DFT results

Crystal, Space group, Method, Formation energy per atom [eV atom⁻¹]
Tb6Mn23, Fm-3m, DFT (r2SCAN), -0.10
C6H4Cl2MnN2, P2_1/c, r2SCAN+rVV10, -0.26
Ba2Pd5Cu5, Pmmm, DFT (r2SCAN), -0.28
Ce(IO3)4, P4_2/n, r2SCAN+rVV10, -0.94